Cs2PoBr6 (space group Fm-3m) by HSE06 → calculated least direct gap 3.44 eV, calculated band gap with spin-orbit coupling 2.35 eV, calculated least direct gap with spin-orbit coupling 2.68 eV
Hg2TlF (space group Pmmn) by HSE06 → calculated least direct gap 1.06 eV, calculated band gap with spin-orbit coupling 0.12 eV, calculated least direct gap with spin-orbit coupling 0.96 eV
CdSiTeO6 (space group P-31c) by HSE06 → calculated least direct gap 4.52 eV, calculated band gap with spin-orbit coupling 4.38 eV, calculated least direct gap with spin-orbit coupling 4.52 eV
Fe(C3H6O)2(SCN)2 (space group P-1) by HSE06 → calculated least direct gap 2.88 eV
PbZrBr6 (space group C2/m) by HSE06 → calculated least direct gap 3.29 eV, calculated band gap with spin-orbit coupling 3.00 eV, calculated least direct gap with spin-orbit coupling 3.00 eV
Li2BiSbSe4 (space group P2/m) by HSE06 → calculated least direct gap 1.29 eV, calculated band gap with spin-orbit coupling 0.88 eV, calculated least direct gap with spin-orbit coupling 0.88 eV
Li5PaO5 (space group C2/m) by r²SCAN → calculated least direct gap 3.88 eV, calculated band gap with spin-orbit coupling 3.26 eV
Sr2CrWO6 (space group P21/c) by r2SCAN+U → calculated least direct gap 0.78 eV, calculated band gap with spin-orbit coupling 0.58 eV